Simulation summary

Q: What does DFT-PBEsol give for tetragonal FePtNi2 in I4/mmm, #139?
A: The compression modulus is 232 GPa.

Q: What does DFT-PBEsol give for hexagonal Fr3As in P6_3/mmc, #194 (remark: doubtful: the average over energy may be far from the value at the Fermi level itself, and can even change the other way)?
A: The N(E) within ~0.4 eV of E_F is 0.676 states/eV per atom.

Q: What does DFT (r2SCAN) give for orthorhombic In3As2Sb(110) surface in Cmc2_1, #36 (13.0 Å thick layer)?
A: The specific surface energy is 0.44 J/m².

Task: estimate the DFT (LDA) result for Bi2Sb4O8BrCl in I4/mmm.
Answer: m_e* 0.28 m_e

Task: estimate the LMBJ result for a neutral missing magnesium atom in tetragonal MgHgTe2 in P-4m2, #115 (32 atoms per supercell).
Answer: calculated widest band gap in the vicinity of the Fermi level 1.238 eV and calculated E_LUMO − E_HOMO 0.000 eV

Q: What does DFT-PBEsol give for tetragonal Fe2GeSi in P4/mmm, #123?
A: The lattice constant a is 2.790 angstrom, the lattice parameter c is 5.615 angstrom, the density is 8.070 g cm⁻³, the average distance from each atom to its closest neighbor is 2.407 angstrom and the shortest interatomic distance d_min is 2.392 angstrom.

Q: What does r2SCAN+SOC give for tetragonal PdTl2(101) surface in I4/mcm, #140 (10.9 Å thick layer) (remark: doubtful)?
A: The N(E) within ~0.2 eV of E_F is 0.484 states/eV per atom.

Task: estimate the vdW-DF2 result for V substituting for Zr in ZrIrGa5 in P4/mmm (1 in 4).
Answer: N(E) within ~0.4 eV of E_F 0.445 states/eV per atom, spin polarization near the Fermi level 14.75 %, net magnetic moment of the simulation cell (spin only) 2.026 μB and largest on-site spin moment 2.017 μB

Q: What does DFT-PBEsol give for orthorhombic ZrFeH in Pmma, #51?
A: The N(E) within ~0.4 eV of E_F is 0.551 states/eV per atom, the spin polarization near the Fermi level is 17.20 %, the Voigt–Reuss–Hill shear modulus is 60.94 GPa, the modulus of elasticity (Hill average) is 162.2 GPa, the largest on-site spin moment is 1.043 μB and the polycrystalline Poisson's ratio ν (Hill average) is 0.331.

Q: What does PET-MAD-S 1.6 (machine-learned potential) give for triclinic Mg6InBi5(010) surface in P-1, #2 (19.6 Å thick layer)?
A: The specific surface energy is 0.39 J/m².

Q: What does hybrid DFT (HSE06) give for a neutral native gold interstitial in orthorhombic Mg5AuZn2 in Fmmm, #69 (32-atom supercell, elemental reference states) (remark: doubtful: it includes the strain energy of another functional's geometry)?
A: The E_f is -0.01 eV.

Task: estimate the SCAN result for rhombohedral Cd2SiGeO6 in R3, #146.
Answer: m_e* 0.26 m_e

Task: estimate the optB86b-vdW result for Nb2GaC MAX phase in P63/mmc.
Answer: N(E) within ~0.4 eV of E_F 0.409 states/eV per atom

Task: estimate the DFT-PBEsol result for tellurium on the selenium site in orthorhombic Sc4As3Se in Cmmm, #65 (1 out of 4).
Answer: N(E) within ~0.4 eV of E_F 0.270 states/eV per atom

Task: estimate the PET-MAD-S 1.6 (machine-learned potential) result for tetragonal Ti6CN2 in P4_2/mnm, #136.
Answer: mean atomic volume 12.6 Å3/atom

Q: What does hybrid DFT (HSE06) give for trigonal Co3PdNi2(11-20) surface in P3m1, #156 (7.6 Å thick layer) (remark: doubtful: it includes the strain energy of another functional's geometry)?
A: The specific surface energy is 1.17 J/m².

Task: estimate the BEEF-vdW result for a neutral N vacancy (next to 4 Sc and 2 Zr) in Sc3ZrN4 in Cmmm (32-atom cell, from the pure elements) (remark: doubtful: it includes the strain energy of another functional's geometry).
Answer: E_f 3.91 eV

Task: estimate the r2SCAN+rVV10 result for manganese on the copper site in cubic Au3Cu in Pm-3m, #221 (25% Mn doping).
Answer: N(E) within ~0.4 eV of E_F 0.293 states/eV per atom, spin polarization near the Fermi level -10.35 %, net magnetic moment of the simulation cell (spin only) 4.756 μB and largest on-site spin moment 4.444 μB

Task: estimate the PBEsol+D3 result for monoclinic Mg2Ge2PSb3 in C2, #5.
Answer: mean atomic volume 28.4 Å3/atom

Task: estimate the DFT-PBEsol result for NiSi2 in I4/mmm (under -0.75% of biaxial strain in the (001) plane).
Answer: lattice constant a 3.783 angstrom and lattice parameter c 5.447 angstrom

Task: estimate the DFT (r2SCAN) result for tetragonal WO3 in P4/ncc.
Answer: calculated widest band gap in the vicinity of the Fermi level 1.533 eV and calculated E_LUMO − E_HOMO 1.533 eV
As measured, WO3 (P21/c) has a band gap of 2.7 eV (n-type).

Q: What does r2SCAN+rVV10 give for rhombohedral Na2PbMnCl6 in R3, #146?
A: The largest on-site spin moment is 4.568 μB.

Q: What does r2SCAN+SOC give for tetragonal Y5CuTe4(110) surface in I4/m, #87 (13.4 Å thick layer) (remark: doubtful: it includes the strain energy of another functional's geometry)?
A: The specific surface energy is 0.57 J/m².

Q: What does hybrid DFT (HSE06) give for cubic NbW3(110) surface in Fm-3m, #225 (4.5 Å thick layer)?
A: The electron work function is 4.50 eV.